First-principles data

rev-vdW-DF2 run on subsurface N interstitial at the Al-terminated NiAl(100) surface, 3 N adatoms per cell (4.5 nm⁻²), the most weakly bound one moved to its preferred subsurface site no deeper than 2.15 Å while the rest remain adsorbed finished: vibrational wavenumber of N in the frozen host (lowest of its three modes) = 387 cm^-1, middle of the three vibrational frequencies of N (host atoms fixed) = 492 cm^-1, highest of the three N normal-mode frequencies in a rigid host = 576 cm^-1